Calculated properties

Li3LuBr6 (space group R3) / HISS+SOC / calculated Eg^dir: 6.442 eV
tetragonal HfSnS4 (space group I-4, no. 82) / B1WC / calculated Eg^dir: 2.717 eV
cubic Pb7SnTe8 (space group Fm-3m, no. 225) / GW (G0W0 from r2SCAN) / calculated Eg^dir: 0.701 eV
rhombohedral Mg2Cd3S3Se2 (space group R3m, no. 160) / HSE / calculated Eg^dir: 1.918 eV
cubic ordered Mg0.75Cd0.25O (space group P-43m, no. 215) / vdW-DF3-opt1 / calculated Eg^dir: 2.119 eV
thortveitite-type In2Si2O7 / evGW0@r2SCAN / calculated Eg^dir: 5.646 eV
tetragonal BaMgZrSe4 (space group P4/nbm, no. 125), +1.6% biaxial strain in the (001) plane / DSH / calculated Eg^dir: 4.225 eV
HgSc2Se4 (space group P-42m), on the lattice of HgGa2Se4 / HSE / calculated Eg^dir: 1.793 eV
tetragonal BaCu2S2 (space group I4_1/amd, no. 141), -2% biaxial strain in the (001) plane / TASK / calculated Eg^dir: 2.450 eV [lab value: unstrained BaCu2S2 (α, Pnma): band gap = 2.3 eV]
BSiPN4 (space group R3) / sX-LDA / calculated Eg^dir: 5.771 eV
MgZnSeS (space group P1), -2.4% biaxial strain in the (001) plane / DFT-LDA / calculated Eg^dir: 1.604 eV
cubic MgScIrGe (space group F-43m, no. 216) / PBEsol0 / calculated Eg^dir: 1.822 eV
orthorhombic Li3VSe2Te2 (space group Cmm2, no. 35) / HISS / calculated Eg^dir: 2.673 eV / reciprocal of the direction-averaged inverse hole effective mass: 1.074 m0 / isotropic shear modulus μ (Hill approximation): 4.52 GPa / E_VRH: 11.70 GPa / Voigt-Reuss-Hill Poisson ratio ν_VRH: 0.294 / longitudinal acoustic velocity (polycrystalline average): 2.242 km s⁻¹
rhombohedral BaHgS2 (space group R-3m, no. 166) / GW (G0W0 from r2SCAN) / calculated Eg^dir: 4.858 eV
monoclinic Mg4BiPN6 (space group Cm, no. 8) / B3LYP / calculated Eg^dir: 3.235 eV
hexagonal BaSb (space group P-6m2, no. 187) / HSE / calculated Eg^dir: 1.339 eV
tetragonal LuInOSe2 (space group P4/nmm, no. 129) / HSE / calculated Eg^dir: 1.478 eV
rhombohedral LiSc2TaO6 (space group R3, no. 146), +2.25% biaxial strain in the (0001) plane / r2SCAN+D3(BJ) / calculated Eg^dir: 4.659 eV
rhombohedral BaAsO3 (space group R3m, no. 160) / r2SCAN+D4 / calculated Eg^dir: 2.077 eV
Cs3RbAu2P2 (space group Pm) / rev-vdW-DF2 / calculated Eg^dir: 0.802 eV
cubic BaSrMgWO6 (space group F-43m, no. 216) / MS2 / calculated Eg^dir: 3.025 eV
YGaCO (space group P63mc) / HSE / calculated Eg^dir: 3.523 eV / reciprocal of the direction-averaged inverse hole effective mass: 0.459 m0 / isotropic shear modulus μ (Hill approximation): 101.0 GPa / E_VRH: 250.2 GPa / C11: 308.4 GPa / C12: 81.98 GPa
10H-SiC (space group P3m1, no. 156), +0.5% uniaxial strain along [0001] / PBE0-1/3 / calculated Eg^dir: 5.507 eV [lab value: unstrained SiC (3C, F-43m): smallest direct gap = 6.0 eV (298 K)]
Al5P4As (space group I-4m2), -1.2% uniaxial strain along [100] / WC / calculated Eg^dir: 1.436 eV